DFT results

| Compound | Space group | Functional | Remark | Energy of mixing from Cd3In2GeO8 and Cd3Ga2GeO8 in the Cm structure [meV/atom] |
|---|---|---|---|---|
| Cd3InGaGeO8 | Cm | MACE-MPA-0 (machine-learned potential) | doubtful: the cell and its end members may not have kept one structure | 20.62 |